First-principles data

* Ca4AgAuN [#63]: r²SCAN electronic density of states at the Fermi level N(EF) 0.31 per eV per atom
* Ba6Sr3Zn [#11]: r²SCAN electronic density of states at the Fermi level N(EF) 0.79 per eV per atom
* La2Sc3Rh2 [#12]: r²SCAN electronic density of states at the Fermi level N(EF) 0.97 per eV per atom
* AgIn2Ga [#123]: r²SCAN electronic density of states at the Fermi level N(EF) 0.34 per eV per atom
* Y6Bi3SbTe2 [C2/m]: r2SCAN+rVV10 electronic density of states at the Fermi level N(EF) 0.31 per eV per atom
* Ca2RhN2 [I4/mmm]: r²SCAN electronic density of states at the Fermi level N(EF) 0.56 per eV per atom
* V5Mo [#12]: r²SCAN electronic density of states at the Fermi level N(EF) 1.11 per eV per atom
* SrAg2Zn4 [#139]: r²SCAN electronic density of states at the Fermi level N(EF) 0.30 per eV per atom
* ZrPdGa2 [#123]: r²SCAN electronic density of states at the Fermi level N(EF) 0.46 per eV per atom
* La4CoSnBi [#63]: r²SCAN electronic density of states at the Fermi level N(EF) 0.47 per eV per atom
* Sc2HfNi3 [#65]: r²SCAN electronic density of states at the Fermi level N(EF) 0.73 per eV per atom
* LaYCo2Ga2 [P-3m1]: r²SCAN electronic density of states at the Fermi level N(EF) 0.87 per eV per atom